When the point defect Co_Sc^0 in scandium cobalt nickel carbide ScCo2NiC (space group No. 123) (supercell of 30 atoms) is calculated with HSEsol, the density of states within about 0.4 eV of the Fermi level is 0.163 states/eV per atom, the spin polarisation near the Fermi level is -21.44 %, the net spin moment of the cell is 24.37 μB and the largest spin moment on one atom is 2.333 μB.
When the point defect Pd_Pt (site 1 of 2) in RhPt3 intermetallic (space group No. 123) (+2.4% biaxial strain in the (001) plane, 1/24 doping) is calculated with DFT-r2SCAN, the density of states within about 0.4 eV of the Fermi level is 1.557 states/eV per atom.